DFT results

DFT-PBE run on tetragonal lanthanum oxychloride, +3% (100) biaxial strain finished: lowest optical phonon at the zone centre (negative if imaginary) = 85.67 cm⁻¹, mean electronic relative permittivity = 4.197, long-wavelength refractive index (mean over directions) = 2.049